DFT results

RPBE//r2SCAN+rVV10 gives the reaction C5H13O3Si* + H2 → C5H14O3Si + H* at a full inhibitor layer of trimethoxy(propyl)silane (bound by Si(nPr)(OMe)3 + H* → SiC5H13O2* + CH4O; 1.8 per nm²) on O-terminated TiN(111) with 1 ML O on the sites of the next N layer and H on 1/3 of the O atoms (supercell area of 1.62 nm²) (remark: r2SCAN+rVV10 missed its lab check on layers' densities and losses) a surface reaction barrier starting from the adsorbed state of 2.42 eV, a ΔE‡ relative to the separated reactants of 2.54 eV, an E(adsorbed products) − E(separated reactants) of 0.56 eV, a reaction energy from the separated reactants to the separated products of 0.26 eV and an energy of desorption of the volatile product of -0.30 eV.
rev-vdW-DF2//r2SCAN+rVV10 gives the reaction Ru(dmbd)(CO)3 → Ru(dmbd)(CO)2* + CO (Ru(dmbd)(CO)3 = tricarbonyl(2,3-dimethylbutadiene)ruthenium) on F-terminated amorphous HfO2 (6.7 F nm⁻²) (supercell area of 1.19 nm²) (remark: r2SCAN+rVV10 missed its lab check on barriers; one patch of a glass that a learned potential made; the slab has a lower form) a surface reaction barrier starting from the adsorbed state of 1.32 eV and a ΔE‡ relative to the separated reactants of 0.41 eV.